Calculated properties

compound  symmetry  theory  index of refraction computed with r²SCAN  r²SCAN-calculated refractive index anisotropy Δn  experimental value
Zn2HfTiN4  Pmn21  r2SCAN, on the structure from HSE06, of the electrons alone, at long wavelengths  2.566  0.117  -
La3Ti2Ge4N11  P4bm  r2SCAN, on the structure from HSE06, of the electrons alone, at long wavelengths  2.452  0.093  -
BIT  Aea2  r2SCAN, on the structure from HSE06, of the electrons alone, at long wavelengths  2.467  0.096  Bi4Ti3O12 (phase not stated): refractive index 2.59 (single crystal)
PbGa4S4  Pa-3  r2SCAN, on the structure from HSEsol, of the electrons alone, at long wavelengths  2.844  0.000  -